Compound, System, Functional, Remark, "Mo 3d5/2 BE (vs. E_F, one-point calibration to experiment) [eV]", Mo 3d5/2 binding energy shift relative to the substrate peak [eV], Initial-state contribution to the Mo 3d5/2 core-level shift relative to the substrate peak [eV], "Mo 3d5/2 XPS shift due to final-state effects, measured from the substrate's own peak [eV]"
adsorbate-free Mo (110) facet, "surface Mo atom (bonded to 10 Mo, and to Ga of the adsorbate; 0.1 Å above the adsorbate-free surface's top heavy atom; one of 3 alike) beside reacted GaCl3 (split into Ga (on Mo) and 3 × Cl (on Mo)), at a coverage of 0.89/nm²", r²SCAN ΔSCF on r²SCAN+rVV10 geometries, "its lab check passed, but had no case like this; other products may be lower", 227.71, -0.18, -0.05, -0.13